Simulation summary

intermetallic CaTiGa (space group P4/nmm) was studied in DFT (r2SCAN), where its 300 K lattice-scattering resistivity in the basal plane equals 31.61 μΩ·cm, its c-axis ρe-ph at 300 K equals 100.9 μΩ·cm, its λ equals 0.231 and its conduction-electron mean free path at 300 K equals 6.621 nm.

Within r²SCAN+rVV10, TlHgFCl2 (space group P21/m) is found to have an effective mass of electrons of 0.78 m_e.